DFT results

Q: What does rev-vdW-DF2 give for Pt1 S6 Ta2 [No. 12]?
A: The density is 7.46 g/cm³, the formation energy with respect to competing phases is 45 meV per atom and the DOS(EF) is 0.05 per eV per atom.

Q: What does r2SCAN+U+rVV10 give for Cl5 Cr1 K3 [No. 63]?
A: The density is 2.53 g/cm³.

Task: estimate the r²SCAN result for Ba2ZnO3 [Cmcm].
Answer: density 5.92 g/cm³ and energy of cohesion 4.75 eV atom⁻¹

Experimentally, Bi2CuO4 (kusachiite, P4/ncc) has a density of 8.64 g/cm³ (X-ray density).
Q: What does r²SCAN give for copper bismuth oxide (Bi2CuO4) [No. 15]?
A: The density is 8.38 g/cm³, the formation energy with respect to competing phases is 40 meV per atom and the energy of cohesion is 3.95 eV atom⁻¹.

Q: What does r2SCAN+rVV10 give for sodium selenoantimonate (Na3SbSe4) [No. 215]?
A: The density is 3.26 g/cm³, the formation energy with respect to competing phases is 113 meV per atom and the energy of cohesion is 2.89 eV atom⁻¹.

Q: What does r²SCAN give for H3 Mn1 Rh2 [No. 65]?
A: The density is 8.97 g/cm³, the formation energy with respect to competing phases is -8 meV per atom, the energy of cohesion is 3.69 eV atom⁻¹ and the DOS(EF) is 0.23 per eV per atom.

Q: What does r²SCAN give for Bi1 La3 O6 [No. 6]?
A: The density is 7.36 g/cm³, the formation energy with respect to competing phases is 27 meV per atom and the energy of cohesion is 6.18 eV atom⁻¹.

Q: What does r²SCAN give for NbSCl [P21/m]?
A: The density is 4.10 g/cm³, the formation energy with respect to competing phases is 69 meV per atom, the energy of cohesion is 4.95 eV atom⁻¹ and the DOS(EF) is 0.37 per eV per atom.

Q: What does r2SCAN+D4 give for (C2H3N)(CNI) [No. 160]?
A: The density is 2.21 g/cm³ and the formation energy with respect to competing phases is 456 meV per atom.

Q: What does r2SCAN+U give for Cr1 Mg1 O2 [No. 12]?
A: The density is 4.41 g/cm³.

Q: What does r²SCAN give for BaBiO(BO3) [P21/m]?
A: The density is 5.85 g/cm³ and the energy of cohesion is 5.50 eV atom⁻¹.

Q: What does r2SCAN+U+rVV10 give for thallium cobalt trichloride (TlCoCl3) [No. 194]?
A: The density is 5.15 g/cm³ and the formation energy with respect to competing phases is 18 meV per atom.

Q: What does r²SCAN give for RhCu2 [P4/nmm]?
A: The density is 10.33 g/cm³, the formation energy with respect to competing phases is 27 meV per atom, the energy of cohesion is 4.38 eV atom⁻¹ and the DOS(EF) is 0.56 per eV per atom.

Task: estimate the r2SCAN+U result for Fe2 O7 Ti2 [No. 8].
Answer: density 4.22 g/cm³

Task: estimate the r2SCAN+U result for Co1 F6 Mn2 [No. 14].
Answer: density 4.18 g/cm³ and formation energy with respect to competing phases 4 meV per atom

Q: What does GGA-PBE give for Bi1 Se3 Y1 [No. 160]?
A: The density is 5.76 g/cm³, the formation energy with respect to competing phases is 34 meV per atom and the energy of cohesion is 4.04 eV atom⁻¹.